{"formula": "amorphous HfO2 with 6.7 OH per nm²", "case": "tetrakis(dimethylamido)hafnium adsorbed on a full inhibitor layer of bis(dimethylamino)dimethylsilane (bound by SiMe2(NMe2)2 + H* → SiC4H12N* + C2H7N; 1.7 per nm²), 1.19 nm² cell", "xc": "HSE06-D3(BJ)//r²SCAN+rVV10", "remark": "not checked against measurements; one patch of a glass that a learned potential made", "adsorption energy of the intact molecule, negative when bound [eV]": -1.03}
{"formula": "non-crystalline SiO2 with 4.1 surface OH groups per square nanometer", "case": "Mo(CO)6 adsorbed on a full inhibitor layer of trimethoxy(propyl)silane (bound by Si(nPr)(OMe)3 + H* → SiC5H13O2* + CH4O; 2.8 per nm²), simulation cell cross-section 1.45 nm²", "xc": "ωB97M-V//r²SCAN+rVV10", "remark": "not checked against measurements; one patch of a glass that a learned potential made; the slab has a lower form", "adsorption energy of the intact molecule, negative when bound [eV]": -0.48}
{"formula": "bare Cu(111)", "case": "tricarbonyl(2,3-dimethylbutadiene)ruthenium adsorbed on a full inhibitor layer of ethanol (bound by EtOH → C2H5O* + ½ H2; 4.7 per nm²), less one molecule per cell,, 1.48 nm² cell", "xc": "r²SCAN+rVV10", "remark": "not checked against measurements", "adsorption energy of the intact molecule, negative when bound [eV]": -0.73}
{"formula": "β-Si3N4(0001) slab carrying 6.0 OH and 6.0 NH surface groups per nm²", "case": "tricarbonyl(trimethylenemethane)ruthenium adsorbed, simulation cell cross-section 1.50 nm²", "xc": "HSE06-D3(BJ)//r²SCAN+rVV10", "remark": "not checked against measurements; the slab has a lower form", "adsorption energy of the intact molecule, negative when bound [eV]": -0.64}